DFT results

With r²SCAN+U, we obtain for CrAsO₄ [Pnma] a heat of formation of -1.82 eV/atom. Experiment gives CrAsO4 (phase not stated) a formation enthalpy of -1062.1 kJ/mol (298.15 K).